1. paraelectric hexagonal YGaO₃: GGA-PBE (remark: without LO-TO splitting) maximum zone-center phonon frequency (no LO-TO splitting) 682 1/cm
2. GeSiO₃ (R3̄, rhombohedral): LDA+U calculated direct gap Eg,dir 3.638 eV
3. tetragonal SrRuO₃ (I4/mcm, tetragonal), [100] axis strained uniaxially by -2.4%: GGA-PBEsol calculated energy gap 0.00 eV [experimental value: unstrained SrRuO3 (Pnma): band gap 0 eV (a metal, no gap)]
4. TiMo₂ (Fmmm, orthorhombic): PET-OMAD-S (machine-learned potential) cell volume per atom 15.4 A^3/atom
5. WMoS₃Se (P3m1, trigonal): optB88-vdW cell volume per atom 19.2 A^3/atom
6. CdAs₂O₆ (P3̄1m, trigonal), same cell size and shape as MnAs₂O₆: GGA-PBE lowest zone-centre optic mode frequency (negative when imaginary) 132.7 1/cm
7. K (R-3m): SevenNet-l3i5 (machine-learned potential) energy relative to bcc -4.73 meV atom⁻¹
8. Ga₂AlP₃ (P3m1, trigonal): SevenNet-l3i5 (machine-learned potential) shear modulus (VRH average) 40.15 GPa, E_Hill 102.7 GPa, elastic constant C11 139.1 GPa, elastic constant C12 51.09 GPa, elastic constant C13 42.00 GPa, elastic constant C33 150.1 GPa
9. Mg₃MnZn₂O₆ (P3m1, trigonal), P3m1-ordered, unlike-pair fraction 25%: rigid-ion Morse (force field) (remark: not the ground state) cell volume per atom 12.2 A^3/atom
10. LuYTa₂O₈ (P2, monoclinic): MACE-MPA-0 (machine-learned potential) lowest zone-centre optic mode frequency (negative when imaginary) 56.51 1/cm
11. SrIn₂Ag (P4/mmm, tetragonal), [100] axis strained uniaxially by +1.5%: GGA-PBEsol (remark: without LO-TO splitting) maximum zone-center phonon frequency (no LO-TO splitting) 135 1/cm
12. V (Im3̄m, cubic), at p = 5 GPa: SCAN D(E) averaged from about 0.2 eV below to about 0.2 eV above EF 1.645 states/eV per atom, Fermi velocity averaged over the Fermi surface 4.214 10⁵ m/s
13. GaAl₂ (P3̄m1, trigonal): PBEsol+SOC D(E) averaged from about 0.2 eV below to about 0.2 eV above EF 0.391 states/eV per atom, Fermi velocity averaged over the Fermi surface 14.35 10⁵ m/s
14. HfNb2Mo3N6 (P-6m2), P-6m2 order with 17% unlike pairs: LDA (VWN) (remark: doubtful: it includes the strain energy of another functional's geometry) total energy with respect to the P3m1-ordered phase 0.061 meV atom⁻¹
15. HfTiS₄ (P3̄m1, trigonal): PBE+D3(BJ) shear modulus (VRH average) 31.80 GPa, E_Hill 76.43 GPa, elastic constant C11 148.6 GPa, elastic constant C12 28.25 GPa, elastic constant C13 9.02 GPa, elastic constant C33 50.90 GPa
16. Hf₃NbO₈ (P4̄m2, tetragonal), (001) plane strained biaxially by +1%: GGA-PBE lattice strain perpendicular to the (001) planes -0.457 %
17. AlBNAs (Pmm2, orthorhombic): WC D(E) averaged from about 0.2 eV below to about 0.2 eV above EF 0.204 states/eV per atom, Fermi velocity averaged over the Fermi surface 8.198 10⁵ m/s
18. SiGe₇ (Amm2, orthorhombic), uniaxially strained by +2% along [010], zero transverse strain: PET-MAD-S 1.6 (machine-learned potential) lowest zone-centre optic mode frequency (negative when imaginary) 61.85 1/cm
19. ScInN₂ (R3̄m, rhombohedral): GGA-PBEsol electron effective mass m* 0.40 m0
20. Pd3Pt5 (I4/mmm): GGA-PBE density 17.39 g/cm³, average nearest-neighbour interatomic distance 2.794 Å, cell length a 5.589 Å, c-axis length 7.917 Å, average nearest-neighbor distance at the 12-coordinate Pt site 2.796 Å
21. MgZn3O4 (Amm2), -1% uniaxial strain along [010]: GGA-PBE cell volume per atom 12.8 A^3/atom
22. FeCoNi (I4mm, tetragonal): PET-OMat-S (machine-learned potential) cell volume per atom 11.3 A^3/atom
23. LiHNb₂O₆ (R3, rhombohedral): GW (G₀W₀@PBE) calculated direct gap Eg,dir 4.477 eV
24. BeBrCl (Ima2, orthorhombic): PET-OMAD-S+D3(BJ) (machine-learned potential) cell volume per atom 22.7 A^3/atom